DFT results

* CCHC on Rh(111) with 7.9 preadsorbed O atoms per nm², lateral cell area: 1.01 nm²: rev-vdW-DF2 (remark: the layer rearranges into a higher form than its reference, and a lower one may exist; the search may have missed a lower arrangement of the layer) Bader charge on the adsorbate (net) -0.47 e, work function change upon adsorption, ΔΦ -0.45 eV, top harmonic vibrational frequency of the adsorbed species 3054 cm-1
* F occupying the oxygen site in underdense a-InGaZnO$_4$ (ρ = 5.53 g cm⁻³), on a threefold O site with Ga (1.81, 1.90 Å) and In (2.14 Å) neighbors in the defect-free host, Fermi energy at the conduction band edge, with respect to ½F$_2$ and ½O$_2$: HSE06 (remark: a learned potential made the glass; not checked against measurements; one site in one model) defect formation energy, q = +1 -1.15 eV
* lanthanum interstitial in amorphous SiBCN with 8% hydrogen, charge state +1, E$_F$ at midgap, averaged over the lowest-energy site of each cell: DD-PBE0 on r2SCAN geometries (remark: not checked against measurements; the glass is a bond-switching model; the guest binds to a flaw of the glass in some cells; the glass settled further in some cells) solution energy referenced to the isolated La atom -7.34 eV
* parallel bilayer of CdI2-type ZnCl2 on H-MoTe2 sliding from AbA BcA to AbA CaB stacking, site order bottom to top, uppercase = anion, coherently strained layers: LDA (remark: not checked against measurements) peak interlayer shear stress (out of AbA BcA stacking) 355 MPa
* iridium (Ir) (Fm$\bar{3}$m), free-standing (111) slab, 4 nm thick,, thickness 18 ML, temperature 300 K, current direction [10$\bar{1}$]: PBEsol + non-self-consistent spin-orbit coupling on rescaled r2SCAN geometries (remark: not checked against measurements; a lower magnetic state may have been missed) ballistic Landauer conductance per unit width at μ − E$_F$ = -0.2 eV 85.6 G₀/nm, ballistic Landauer conductance per unit width at μ − E$_F$ = -0.1 eV 85.8 G₀/nm, ballistic Landauer conductance per unit width at μ − E$_F$ = +0.1 eV 84.5 G₀/nm, ballistic Landauer conductance per unit width at μ − E$_F$ = +0.2 eV 86.6 G₀/nm
* reaction Ru(CH3NC(CH3)NCH2)(Me-amd)* → Ru(Me-amd)* + CH3NC(CH3)NCH2* on Ru(0001), Me-amd: N,N'-dimethylacetamidinate: harmonic transition-state theory on optB88-vdW//rev-vdW-DF2 (remark: the same calculation in rev-vdW-DF2 missed its lab check on barriers) log10 of the forward rate coefficient in s⁻¹ at 200 °C 7.0, log10 of the forward rate coefficient in s⁻¹ at 300 °C 8.6, log10 of the forward rate coefficient in s⁻¹ at 400 °C 9.7, log10 of the site-normalized backward rate constant in s⁻¹ at unit coverages, 300 °C 6.7
* OH-terminated amorphous SiO$_2$ (4.1 OH nm⁻²), Hf(NO3)4 adsorbed on a full inhibitor layer of (dimethylamino)trimethylsilane (bound by SiMe3(NMe2) + H* → SiC3H9* + C2H7N; 2.8 per nm²), lateral cell area 1.45 nm², under 10 Pa of gas: transition-state theory on rev-vdW-DF2//r2SCAN+rVV10 (remark: not checked against measurements; one patch of a glass that a learned potential made; the slab has a lower form; with estimated vibrations) log10 θ$_{eq}$ of the intact molecule at 250 °C, neglecting reactions -9.2
* alpha-trisilicon tetranitride, Pt$_\text{Si}$, at the 6c position, 4 × N at ⟨d⟩ = 1.74 Å: r2SCAN d$_{min}$(Pt–N), q = -2 2.03 Å, displacement of Pt from the lattice site in charge state -2 0.50 Å, d$_{min}$(Pt–N), q = -3 2.05 Å, displacement of Pt from the lattice site in charge state -3 0.64 Å, d$_{min}$(Pt–N), q = -4 2.06 Å, displacement of Pt from the lattice site in charge state -4 0.78 Å
* 3C-carborundum (F$\bar{4}$3m), Cu$_\text{C}$: DD-RSH-CAM (remark: a further charge may be stable; this method missed its lab check) max. stable charge state q 3 e
* shorted FeCAP made of (001)-oriented Pca21 Hf$_{0.5}$Zr$_{0.5}$O$_2$ and Mo(110) electrodes, 8 cation planes thick, ordered alloy, bcc Mo strained to fit the film, abrupt single-domain model, polarization counted from cubic fluorite, polarized from bottom to top, with one O vacancy between cation planes 1 and 2 from the bottom, on a site that is fourfold in the bulk, one per 79 Å², neutral cell, planes counted from the interface that the polarization points away from: r2SCAN+rVV10 (remark: not checked against measurements; the defect is spread over several sites) layer-resolved out-of-plane cation–anion polar shift (cation layer 2) 0.26 Å, layer-resolved out-of-plane cation–anion polar shift (cation layer 3) 0.29 Å, layer-resolved out-of-plane cation–anion polar shift (cation layer 4) 0.30 Å, layer-resolved out-of-plane cation–anion polar shift (cation layer 5) 0.30 Å, layer-resolved out-of-plane cation–anion polar shift (cation layer 6) 0.30 Å, layer-resolved out-of-plane cation–anion polar shift (cation layer 7) 0.30 Å
* TiSi2 (Fddd), Cr on Ti's site at the stacking fault on (001), with a shift of 1/4[110], axes b < a < c: r2SCAN Q$_{Bader}$(Cr), site nearest the fault plane 0.51 e, distance between chromium and its closest atom, for Cr on the site nearest the fault plane 2.488 Å, chromium Bader net charge away from the fault (bulk-like site) 0.51 e, nearest-neighbor distance of Cr far from the fault 2.487 Å, relaxation volume at a bulk-like site far from the fault plane -7.5 Å^3
* Si–O bond cleavage in the silicon oxynitride cluster model Si(NH$_2$)(OH)$_2$-OSiH$_3$ by HF in aqueous solution, 3 additional explicit H₂O, etchant at 1 mol L⁻¹, associative reaction path: ωB97M-V/SMD//B3LYP-D4 (remark: this method missed its lab check) ΔE$_{elec}$ of the adduct intermediate Int3 vs. separated reactants -63.0 kJ/mol, electronic energy of the fourth transition state (Si–O bond breaking) with respect to the isolated reactants -56.3 kJ/mol, electronic energy of the exit-channel complex relative to the separated-reactant asymptote -103.2 kJ/mol
* indium zinc oxide (amorphous, 5 In per 1 Zn), In atom (bonded to 5 O at 2.08 to 2.28 Å) (the lower in coupling of 2 such), non-defective cell, melt-quench realization 1: LAK on r2SCAN geometries (remark: such values missed their lab check, which had only other elements; a learned potential made the glass) ¹¹⁵In NQCC (C_Q) -265 MHz
* gaseous GeCl3(OSiH3), name: trichloro(siloxy)germane: B2GP-PLYP-D3(BJ)//ωB97X-D3(BJ) (remark: not checked against measurements; the ion is at best metastable) adiabatic ionization potential 10.47 eV
* hydroxylated m-HfO$_2$(001) slab with 7.6 bridge-bonded OH per nm² of surface, Hf atom (in C8H25HfN4; bonded to 4 N, and to 2 O of the surface) of reacted Hf(NMe2)4 (turned into C8H25HfN4 (with H from the slab, on Hf and O)), adsorbate coverage of 0.95 per nm²: PBEsol ΔSCF on r2SCAN+rVV10 geometries (remark: its lab check passed, but had no case like this; its calibration, in a metal, may not carry over; other products may be lower; less sure for a transition metal in a compound) Hf 4f7/2 BE (vs. E$_{vac}$ of the adsorbate-free surface, one-point calibration to experiment) 20.72 eV
* CH$_2$CHC/Mo(321): rev-vdW-DF2 (remark: this method missed its lab check) reaction energy of formation from gaseous CH$_4$ and gaseous H$_2$ 1.49 eV